First-principles data

r2SCAN+D4 run on In7N2P4As in R3m, -2.25% uniaxial strain along [11-20] finished: mean atomic volume = 22.6 Å³ per atom
r2SCAN+SOC run on La2W4Si3GeC2 in I4mm finished: mean atomic volume = 16.5 Å³ per atom